Within r²SCAN+rVV10, Ba3AsP in No. 14 is found to have a hole mass (along c) of 0.45 m_e, a hole mass (along b) of 2.2 m_e and a hole mass (normal to the bc plane) of 38 m_e. Within r²SCAN+U, BaNiCo3O8 in No. 166 is found to have a hole mass (in the ab plane) of 0.50 m_e and a hole mass (along c) of 2.2 m_e. C4H8AgNO4S2 in No. 14 was studied in r²SCAN+rVV10, where its hole mass (along b) equals 1.7 m_e, its hole mass (at 12° from c) equals 15 m_e and its hole mass (at 12° from the normal to the bc plane) equals 26 m_e. Within DFT-r2SCAN, ScSeS in No. 2 is found to have a hole mass (at 13° from b) of 0.21 m_e, a hole mass (at 29° from the normal to the bc plane) of 0.59 m_e and a hole mass (at 30° from c) of 4.4 m_e. Within r²SCAN+U, CeB2O4Cl in No. 2 is found to have a hole mass (at 18° from a) of 42 m_e. Within r²SCAN+rVV10, C24H40O2 in P-1 is found to have a hole mass (at 18° from the normal to the bc plane) of 8.0 m_e, a hole mass (at 21° from [011]) of 17 m_e and a hole mass (at 20° from [110]) of 36 m_e. Within r²SCAN+rVV10, CdIn2Cl4 in Pbam is found to have a hole mass (along c) of 0.34 m_e, a hole mass (along a) of 0.39 m_e and a hole mass (along b) of 0.62 m_e. Within DFT-r2SCAN, calcium orthoborate (Ca3(BO3)2) in No. 58 is found to have a hole mass (along a) of 3.8 m_e, a hole mass (along c) of 4.3 m_e and a hole mass (along b) of 10 m_e.